Computed values

[r2SCAN] Ni₁₂FeMn₃ (No. 65), neutral H in an interstitial position, relative to the pure elements, supercell of 32 atoms: formation energy = 0.05 eV
[PBEsol] PtNb₂Si₂ (No. 12), neutral Si vacancy (next to 7 Nb, 1 Pt and 1 Si), relative to the pure elements, supercell of 30 atoms: formation energy = 2.21 eV
[r2SCAN] K2NaInP2 (C2/c), neutral K vacancy, 24-atom cell, from the pure elements (remark: doubtful: it includes the strain energy of another functional's geometry): formation energy = 2.04 eV
[PBEsol] Sc7P3 (P63mc), neutral Sc vacancy (site 1 of 3), 40-atom cell, Sc-rich: formation energy = 2.57 eV